DFT results

[r2SCAN0] AuGeAs [R3m]: computed E_g = 1.86 eV
[HSEsol] La2Mn3CoGe4 [C222]: computed E_g = 0.00 eV